Formula  Symmetry  Theory  net spin moment [μ_B/atom]
CuMgPdO4  Imma  r2SCAN+U  0.00